Calculated properties

Formula & Space group & System & Method & Remark & Result \\
\hline
fluorite-type PtGa2 & Fm-3m & - & WC & doubtful & DOS near E_F (about ±0.4 eV) 0.446 states/eV per atom \\
orthorhombic IrCoPd2As2 & Pmn21 & Ni_Pd (13-fold site), 25% Ni substitution & DFT-PBE & - & DOS near E_F (about ±0.4 eV) 0.477 states/eV per atom \\
cubic Hg2MnReO6 & Fm-3m & - & DFT-r2SCAN & not the ground state & DOS near E_F (about ±0.4 eV) 0.368 states/eV per atom; near-E_F spin polarization 38.17 %; maximum local spin moment 3.631 Bohr magnetons \\
theta-CuGa2 & - & V_Cu[0], supercell of 24 atoms & DFT-PBEsol & - & DOS near E_F (about ±0.4 eV) 0.292 states/eV per atom \\
Fe5Co4Ni & Cmmm & Mn substituting for Fe (next to 4 Co and 4 Ni), 10% Mn & DFT-PBEsol & doubtful & DOS near E_F (about ±0.4 eV) 0.886 states/eV per atom \\
monoclinic Ta3NbAs4P4 & Cm & - & DFT-PBE & - & DOS near E_F (about ±0.4 eV) 0.131 states/eV per atom; E_mix (ref. NbAsP and TaAsP, both Cm) 4.379 meV/atom \\
monoclinic Mg2YB6 & P2/m & Lu_Y, 1 in every 4 substituted & optB88-vdW & - & DOS near E_F (about ±0.4 eV) 0.190 states/eV per atom \\
orthorhombic TiSi & Cmmm & W_Ti, 1 in every 16 substituted & DFT-r2SCAN & - & DOS near E_F (about ±0.4 eV) 0.557 states/eV per atom \\
Li4Sr & P63/mmc & neutral Sr vacancy, 30-atom cell & vdW-DF & - & DOS near E_F (about ±0.4 eV) 0.604 states/eV per atom \\
rhombohedral HfNb2TiSi4 & R3m & V_Hf[0], supercell of 32 atoms & DFT-r2SCAN & - & DOS near E_F (about ±0.4 eV) 0.531 states/eV per atom \\
rhombohedral Sr3MgIrO6 & R-3c & - & DFT (LDA) & doubtful & DOS near E_F (about ±0.4 eV) 0.367 states/eV per atom; near-E_F spin polarization -31.35 % \\
cubic W & Im-3m & Nb_W, 12.5% Nb substitution & DFT-PBE & doubtful: the k-mesh, or the interpolation on it, may be too coarse & DOS near E_F (about ±0.4 eV) 0.437 states/eV per atom \\
GeCSi6 & Pm & - & DFT-PBE & - & DOS near E_F (about ±0.4 eV) 0.097 states/eV per atom; E_mix (ref. GeSi3 and CSi3, both P2/m) 17.48 meV/atom \\
tetragonal ordered Hf0.8Ti0.2N & I4/mmm & O_i[0], supercell of 50 atoms & DFT-r2SCAN & - & DOS near E_F (about ±0.4 eV) 0.291 states/eV per atom \\
W2B & I4/mcm & neutral N interstitial, 24-atom cell & r2SCAN+SOC & - & DOS near E_F (about ±0.4 eV) 0.463 states/eV per atom \\
trigonal Ba3N & P-31m & V_Ba[0], supercell of 24 atoms & DFT (LDA) & - & DOS near E_F (about ±0.4 eV) 0.645 states/eV per atom \\